HSE gives a (100)-oriented surface of Br2 K4 O1 (I4/mmm) (thickness t = 7.7 Å) a CBM depth below vacuum of 1.47 eV.
AM05 predicts that a (010)-oriented surface of barium scandium copper selenide (BaScCuSe<sub>3</sub>) (P2<sub>1</sub>/m) (thickness t = 8.0 Å) has a CBM depth below vacuum of 2.91 eV.
r²SCAN gives a (110)-oriented surface of LiCdBO<sub>3</sub> (lithium cadmium borate) (P-1) (thickness t = 13.1 Å) a CBM depth below vacuum of 2.50 eV.
GGA-PBEsol gives a (110)-oriented surface of potassium hafnium oxide (KHfO<sub>3</sub>) (C2/c) (thickness t = 7.7 Å) a CBM depth below vacuum of 1.19 eV.
HISS+SOC predicts that a (100)-oriented surface of cesium thallium antimonide (Cs<sub>2</sub>TlSb) (Imm2) (thickness t = 13.8 Å) has a CBM depth below vacuum of 1.53 eV.
vdW-DF-cx gives an isolated sheet of indium gallium selenide (In<sub>3</sub>GaSe<sub>4</sub>) (remark: doubtful) a CBM depth below vacuum of 4.59 eV.
r2SCAN+SOC predicts that a (001)-oriented surface of alpha-thorium(IV) chloride (thickness t = 12.8 Å) has a CBM depth below vacuum of 4.60 eV.
TASK predicts that a (001)-oriented surface of TlCl (thallium(I) chloride) (Fm-3m) (thickness t = 9.5 Å) has a CBM depth below vacuum of 1.17 eV.
r²SCAN gives a (001)-oriented surface of RbMnO<sub>4</sub> (rubidium permanganate) (Pnma) (thickness t = 7.6 Å) a CBM depth below vacuum of 5.28 eV.
r²SCAN gives a (11-20)-oriented surface of thallium manganese tin chloride (Tl<sub>2</sub>MnSnCl<sub>6</sub>) (R-3) (thickness t = 3.7 Å) (remark: not the ground state) a CBM depth below vacuum of 4.10 eV.
HSE predicts that a (11-20)-oriented surface of As3 Ga4 In1 Sb2 (R3m) (thickness t = 4.2 Å) has a CBM depth below vacuum of 3.54 eV.
r2SCAN+rVV10 predicts that an isolated sheet of Cr1 I1 Se1 (P2<sub>1</sub>/m) (2 ML) has a CBM depth below vacuum of 4.52 eV.